Simulation summary

Compound; Space group; Functional; Result
ordered Mo0.5W0.5Te2; P-3m1; rev-vdW-DF2; "ρ 8.603 g cm⁻³; mean NN distance 2.734 Å; lattice parameter a 3.536 Å; cell length c 28.18 Å; average W-site bond length (6 nearest neighbors) 2.737 Å"
TiNb; I41/amd; DFT (PBEsol); "ρ 6.918 g cm⁻³; mean NN distance 2.800 Å; lattice parameter a 6.455 Å; cell length c 6.488 Å"